- P1 Pd1 Sc1 (0 0 1) (Pnma), 3.7 Å film: HISS IP 3.9 eV
- Al10 Hg2 Nb1 Ta1 Ti2 (P4mm), middle pair: BLYP near-Fermi-level density of states (DOS, window half-width ≈ 0.4 eV) 0.556 states/eV per atom
- Hf4 S10 Sn1 (C2/m), two-dimensional crystal, 2 layers: HSE06+D3 cleavage energy 0.2 J/m2
- Cd5 Hg2 Te7 (Cm), Se substituting for Te (Se_Te) (site 3 of 7), 1 in 21: HSE06 substitution energy E_sub -0.2 eV
- Ga5 Ir6 Ni1 (0 0 1) (Immm), 12.7 Å film: r2SCAN magnetic moment 0.2 μB/atom
- Ba1 La3 (1 1 0) (P4/mmm), 7.9 Å film: r2SCAN electron work function 2.5 eV
- Y3ZrRh4 (P4/mmm), Hf substituting for Y (14-fold site), 1 in 12: mBEEF (remark: doubtful: it includes the strain energy of another functional's geometry) substitution energy E_sub 0.1 eV
- CuCoGaO4 (Imma), Ge substituting for Co, 1 in 4: r2SCAN (remark: not the ground state; doubtful) near-Fermi-level density of states (DOS, window half-width ≈ 0.4 eV) 0.234 states/eV per atom, spin polarization near the Fermi level -93.10 %, cell spin magnetic moment 15 μB